[the study of a defect in HSE06 (with r2SCAN+rVV10's lattice and size correction)] SeO2 in I4/m, F_O: HSE06 dopant donor ionization energy E_C − E_D = 2.59 eV, acceptor transition level of the defect above the valence band maximum (HSE06) = 2.91 eV, ionisation energy of the defect's deepest level with respect to the nearer band edge (HSE06) = 2.59 eV
[the study of a defect in HSE06 (on r2SCAN's structures)] SrPa2O6 in P-31m, F on O's site: HSE06 dopant donor ionization energy E_C − E_D = 0.43 eV, ionisation energy of the defect's deepest level with respect to the nearer band edge (HSE06) = 0.43 eV
[the study of a defect in HSE06 (on r2SCAN's structures)] Nb4Pb3O13 in R3m, W_Nb: HSE06 dopant donor ionization energy E_C − E_D = 0.80 eV, acceptor transition level of the defect above the valence band maximum (HSE06) = 3.36 eV, ionisation energy of the defect's deepest level with respect to the nearer band edge (HSE06) = 0.80 eV
[the study of a defect in HSE06 (with r2SCAN+rVV10's lattice and size correction)] VTaO5 in Pnma, F_O: HSE06 dopant donor ionization energy E_C − E_D = 0.52 eV, ionisation energy of the defect's deepest level with respect to the nearer band edge (HSE06) = 0.52 eV
[the study of a defect in HSE06 (with r2SCAN's lattice and size correction)] BaSiO3 in P212121, F on O's site: HSE06 dopant donor ionization energy E_C − E_D = 1.68 eV, acceptor transition level of the defect above the valence band maximum (HSE06) = 4.70 eV, ionisation energy of the defect's deepest level with respect to the nearer band edge (HSE06) = 1.68 eV
[the study of a defect in HSE06 (on r2SCAN's structures)] ordered Na0.125Li1.875O in F-43m, Mg_Li: HSE06 dopant donor ionization energy E_C − E_D = 0.51 eV, ionisation energy of the defect's deepest level with respect to the nearer band edge (HSE06) = 0.51 eV
[the study of a defect in HSE06 (with r2SCAN+rVV10's lattice and size correction)] TiBeK2O4 in Pca2_1, Ba_K: HSE06 dopant donor ionization energy E_C − E_D = 1.11 eV, ionisation energy of the defect's deepest level with respect to the nearer band edge (HSE06) = 1.11 eV
[the study of a defect in HSE06 (with r2SCAN+rVV10's lattice and size correction)] MgK2P2S6 in P2_1/c, Cl_S: HSE06 dopant donor ionization energy E_C − E_D = 2.51 eV, acceptor transition level of the defect above the valence band maximum (HSE06) = 1.71 eV, ionisation energy of the defect's deepest level with respect to the nearer band edge (HSE06) = 1.71 eV
[the study of a defect in HSE06 (with r2SCAN's lattice and size correction)] SnHfO4 in P2/c, F_O: HSE06 dopant donor ionization energy E_C − E_D = 0.80 eV, acceptor transition level of the defect above the valence band maximum (HSE06) = 4.44 eV, ionisation energy of the defect's deepest level with respect to the nearer band edge (HSE06) = 0.80 eV
[the study of a defect in HSE06 (with r2SCAN's lattice and size correction)] DyLiOF2 in Cmcm, Mg_Li (remark: 4f levels left out): HSE06 dopant donor ionization energy E_C − E_D = 1.30 eV, acceptor transition level of the defect above the valence band maximum (HSE06) = 5.58 eV, ionisation energy of the defect's deepest level with respect to the nearer band edge (HSE06) = 1.30 eV
[the study of a defect in HSE06 (on r2SCAN's structures)] ordered Cs0.75Na2.25BO3 in Cm, F_O: HSE06 dopant donor ionization energy E_C − E_D = 0.78 eV, acceptor transition level of the defect above the valence band maximum (HSE06) = 3.86 eV, ionisation energy of the defect's deepest level with respect to the nearer band edge (HSE06) = 0.78 eV
[the study of a defect in HSE06 (with r2SCAN's lattice and size correction)] wolframite-type TaScO4, Zr_Sc: HSE06 dopant donor ionization energy E_C − E_D = 0.51 eV, acceptor transition level of the defect above the valence band maximum (HSE06) = 5.52 eV, ionisation energy of the defect's deepest level with respect to the nearer band edge (HSE06) = 0.51 eV
[a hydrogen-like model (on r2SCAN+rVV10's band mass)] orthorhombic ZnSiN2 in Pna21, Ga on Zn's site (remark: a hydrogen-like estimate): HSE06 dopant donor ionization energy E_C − E_D = 0.06 eV, ionisation energy of the defect's deepest level with respect to the nearer band edge (HSE06) = 0.06 eV
[the study of a defect in HSE06 (on r2SCAN's structures)] monazite-type BiPO4, F_O: HSE06 dopant donor ionization energy E_C − E_D = 0.98 eV, acceptor transition level of the defect above the valence band maximum (HSE06) = 4.34 eV, ionisation energy of the defect's deepest level with respect to the nearer band edge (HSE06) = 0.98 eV
[the study of a defect in HSE06 (with r2SCAN's lattice and size correction)] scheelite-type ZrGeO4, Sb_Ge: HSE06 dopant donor ionization energy E_C − E_D = 1.65 eV, acceptor transition level of the defect above the valence band maximum (HSE06) = 4.13 eV, ionisation energy of the defect's deepest level with respect to the nearer band edge (HSE06) = 1.65 eV
[a hydrogen-like model (on r2SCAN's band mass)] ordered Mg0.5Zn0.5O in R-3m, F_O (remark: a hydrogen-like estimate): HSE06 dopant donor ionization energy E_C − E_D = 0.02 eV, ionisation energy of the defect's deepest level with respect to the nearer band edge (HSE06) = 0.02 eV